Simulation summary

compound & space group & case & theory & result \\
\hline
CuMgF$_5$ & No. 15 & - & DFT (r2SCAN) & Wulff shape elongation 1.53; flatness of the Wulff polyhedron 1.17; percentage of total facet area from the dominant form in the equilibrium morphology 54 %; average surface energy γ$_{avg}$ of the Wulff particle 0.544 J/m²; nanoparticle formation energy (size 5 nm) -2.481 eV per atom; sphericity (Wulff construction) 0.86 \\
MgGa$_2$GeN$_4$ & No. 31 & - & hybrid DFT (HSE06) & volume per atom 12 Å3/atom \\
α2-Au$_3$Zn (201) & - & - & DFT (r2SCAN) & r2SCAN energy change on adsorption of H$_2$O without dissociation -0.54 eV \\
Sc2AsS & P63/mmc & - & DFT (r2SCAN) & shear modulus G 67 GPa; Young's modulus 163 GPa \\
RbSb$_2$Se$_4$ & No. 2 & - & an optimally tuned hybrid with spin-orbit coupling & calculated band-gap energy 1.8 eV \\
HgCdO$_2$ & No. 12 & carriers: both & hybrid DFT (HSE06) & HSE06 electron effective mass along the lightest direction 0.24 m_0; m$_e$* (HSE06, heaviest direction) 0.59 m_0; assured electron DOS mass m$_{de}$ calculated with the HSE06 hybrid functional 0.39 m_0; electron Fermi-surface complexity factor calculated with the HSE06 hybrid functional 1.1; assured electron Fermi-surface complexity factor N$_v$*K* at the HSE06 level 1.1; smallest vertical energy difference, up to 5 eV, between the electron band and the next band near the conduction band edge in HSE06 3.94 eV \\
Fe$_4$Al$_3$Si & No. 166 & ISPIN = 1 & DFT (r2SCAN) & formation energy per atom -0.2 eV per atom \\
Zn$_2$Ga$_2$O$_5$ (10$\bar{1}$0) & No. 194 & - & DFT (r2SCAN) & E$_{surf}$ 1.0 J/m² \\
A-site-ordered perovskite NaCu$_3$Ru$_4$O$_{12}$ (301) & - & - & DFT (r2SCAN) & E$_{surf}$ 1.5 J/m² \\
Nd$_3$Pd$_5$Sn$_5$ & No. 12 & - & DFT (r2SCAN) & crystallographic density D$_x$ 9.13 g/cm3; energy relative to competing phases 11 meV per atom; density of states at the Fermi level 0.39 per eV per atom \\
Cd12Zn3PdTe16 & Fmm2 & - & r2SCAN+rVV10 & net magnetic moment μ 0.1 μ_B/atom \\
Zr$_3$ZnO & No. 63 & - & DFT (r2SCAN) & Wulff shape elongation 1.05; flatness of the Wulff polyhedron 1.09; percentage of total facet area from the dominant form in the equilibrium morphology 24 %; average surface energy γ$_{avg}$ of the Wulff particle 1.76 J/m²; nanoparticle formation energy (size 5 nm) -1.099 eV per atom; sphericity (Wulff construction) 0.96 \\